Computed values

PW91 predicts that R8 Ge in R-3 (remark: doubtful: it includes the strain energy of another functional's geometry) has an energy relative to the lonsdaleite structure of 128.7 meV/atom.